First-principles data

| formula | symmetry | system | theory | remark | result |
|---|---|---|---|---|---|
| gaseous WCp⁺ | - | quintet, cation of: (cyclopentadienyl)tungsten | ωB97X-D3(BJ) | a ground state's spin is unsure; the ion may have a lower form | zero-point energy 2.291 eV |
| isolated Mo adatom on Cu(100) under 3% biaxial compressive strain | - | - | RPBE | not checked against measurements | Ea for hopping along the fast-diffusion direction 0.393 eV |
| wurtzite AlN | P63mc | interstitial Li, charge +1, no free-carrier scattering, 1e20 defects/cm³, averaged over directions | r2SCAN + T-matrix and Boltzmann transport | this method missed its lab check on dopants that give free carriers; the defect's scattering is probably a little low | lattice thermal conductivity κL at 300 K with the defect modeled as a massless force-constant perturbation 255 W/m-K |
| [Y(C2H4NO2)(H2O)6]²⁺ in aqueous solution | - | dodecahedral, singlet, ligand bound by 1 amine N and 1 carboxyl O; ligand, in any protonation state: glycinate | ωB97M-V/SMD//B3LYP-D4 with no outer waters | - | Y IAO atomic charge 1.46 e; intrinsic atomic orbital charge on the glycinate ligand -0.52 e; average intrinsic atomic orbital (IAO) charge per coordinated water molecule 0.18 e; net atomic charge of the most positive H from IAO population analysis 0.436 e |
| elementary step CH3CH* + * → CH2CH* + H* on Ru(10-11) | - | - | harmonic transition-state theory on rev-vdW-DF2 | this method missed its lab check on barriers | log10(kf/s⁻¹) at 200 °C 9.7; log10(kf/s⁻¹) at 300 °C 10.2; log10(kf/s⁻¹) at 400 °C 10.5; common logarithm of the rate constant of the back reaction in s⁻¹ per site, at 300 °C and unit coverages 7.5 |
| amorphous Al2O3 with 7.2 OH per nm² | - | reaction O-H* + MoO2Cl2 → O-MoO2Cl* + HCl at a full inhibitor layer of 1,2-ethanedithiol (bound by ethanedithiol + OH* → C2H5S2* + H2O; 2.7 per nm²), 1.11 nm² cell, gas at 10 Pa | transition-state theory on r2SCAN+rVV10 | not checked against measurements; one patch of a glass that a learned potential made; the slab has a lower form; with estimated vibrations | log10(ν / s⁻¹) of the reaction out of the adsorbed state at 400 °C 13.2; common logarithm of the forward reaction rate coefficient (per second, from the adsorbed state) at 400 °C 0.9 |
| V_O in a Ti3AlC(001)/a-HfO2/Ti3AlC(001) stack | - | interface #1, 6.1 Å from the electrode's outermost atomic layer, in amorphous HfO2, CN = 3 (Hf), 7.2×10¹³/cm² | DFT-HSE06 | one site in one model; includes a false magnetism of the electrode; not checked against measurements | E_f(EF,electrode) relative to molecular O2 6.31 eV; gettering energy of this site's O into interior interstitial sites of the electrode (negative = favorable) 2.09 eV; oxygen scavenging energy of this site, with the O filling an existing C vacancy of the electrode (negative = favorable) 0.73 eV; O transfer energy from this site to the nearer interface (negative = favourable) 1.59 eV |
| solid-state Si2Br6 | - | molecular crystal, space group C2/m, Z = 1 in the primitive cell | r2SCAN-D4//rev-vdW-DF2 | the same calculation in rev-vdW-DF2 missed its lab check on differences between like compounds; melting and decomposition are ignored | log10 of the 25 °C saturation vapor pressure in Pa 2.5; log10 of the 75 °C saturation vapor pressure in Pa 4.2; log10 of the 125 °C saturation vapor pressure in Pa 5.5; T_sub at a vapor pressure of 1 Torr 289 K |
| NO adsorbate layer on the Si termination of hexagonal MoSi2(10-11) | - | 1.07 nm² of surface per periodic cell | rev-vdW-DF2 | the surface itself rearranges; at best metastable in rev-vdW-DF2 | surface work function at 9.4 adsorbates/nm² 6.42 eV; mean net charge per adsorbate from Bader analysis, coverage 9.4 per nm² -1.77 e |
| otherwise hydrogen-covered (0001) face of 4H-SiC with bilayer steps | - | reaction SiH2Cl* + H* → SiH2* + HCl(g) (elimination from an adsorbed fragment; the group's Cl leaves with the other site's H) at an atom of a step's edge and the lower terrace's nearest (C-SiH2Cl and Si-H), cell cross-section 2.62 nm² parallel to the surface | ωB97M-V//r2SCAN+rVV10 with a CCSD(T) cluster correction | not checked against measurements; the reference surface relaxed to a lower form | reaction energy with products at infinite separation 1.61 eV; reaction energy, final state = products on the surface before desorption 1.46 eV; desorption energy of the volatile product 0.16 eV |
| single Cu adatom on bare W-terminated WC(0001) | - | adsorbed without reacting with the surface | DFT-PBEsol | the same calculation in r2SCAN+rVV10 missed its lab check | binding energy relative to the free atom (positive = bound) 3.75 eV |
| gaseous SiF2(dmae) | - | name: (2-dimethylaminoethoxo)difluorosilicon | ωB97M-V//ωB97X-D3(BJ) | not checked against measurements | adiabatic electron affinity EA_ad (anion undergoes rearrangement) 1.81 eV |
| gas-phase dissociative ionization e⁻ + GeEtCl3 → GeCl3 + C2H5⁺ + 2 e⁻ | - | - | ωB97M-V//ωB97X-D3(BJ) | not checked against measurements | thermochemical threshold Eth(0 K) 11.23 eV |
| the reaction Ti(cyclo[CCHCHCHCH])Cl3* → TiCl3* + cyclo[CCHCHCHCH]* on Si-terminated TiSi(210) (axes b < c < a) | - | - | harmonic transition-state theory on RPBE//rev-vdW-DF2 | a bond is so stretched that an adsorbate may be little more than its pieces | log10(kf/s⁻¹) at 200 °C 12.7; log10(kf/s⁻¹) at 300 °C 12.8; log10(kf/s⁻¹) at 400 °C 12.8 |
| zinc-blende AlP | F-43m | Be on Al's site, charge -1, no free-carrier scattering, 1e20 defects/cm³ | HSE06 (partly with r2SCAN force constants) + T-matrix and Boltzmann transport | the same calculation in r2SCAN missed its lab check on dopants that give free carriers; the defect's scattering is probably a little low | phonon thermal conductivity at 300 K with defect-induced force-constant changes but no mass difference 96.7 W/m-K |
| one HF molecule on free-standing monolayer h-BN with a triangular nine-atom hole (six B and three N) whose 9 rim atoms each carry one H | - | in its physisorption well on the way in | HSE06-D3(BJ) on r2SCAN+rVV10 geometries | - | calculated gap between the highest occupied and lowest unoccupied states at Γ for a sheet supercell of 96 atoms 5.47 eV |